Calculated properties

Calculations on a (1 3 0)-oriented surface of Hf3FeN (Cmcm) with RPBE yield an adsorption energy of intact N2 (RPBE) of -2.41 eV. Calculations on a (0001)-oriented surface of Na2MgSn (P63/mmc) with RPBE yield an adsorption energy of intact N2 (RPBE) of -0.07 eV. With RPBE, we obtain for the (001) surface of Ho5SiS4 (I4/m) an adsorption energy of intact N2 (RPBE) of -0.23 eV. Calculations on a (11-20)-oriented surface of Ti3Co4Zn (R-3m) with RPBE yield an adsorption energy of intact N2 (RPBE) of -0.96 eV. With RPBE, we obtain for a (0 1 1)-oriented surface of YMgCo2Ni2 (Imm2) an adsorption energy of intact N2 (RPBE) of -0.83 eV. Calculations on the (100) surface of antiperovskite Pr3InN (Pm-3m) with RPBE yield an adsorption energy of intact N2 (RPBE) of -1.32 eV. With RPBE, we obtain for the (100) surface of Gd3InN (Pm-3m) an adsorption energy of intact N2 (RPBE) of -1.70 eV. Calculations on a (1 0 0)-oriented surface of Zr3InN (Pm-3m) with RPBE yield an adsorption energy of intact N2 (RPBE) of -2.63 eV.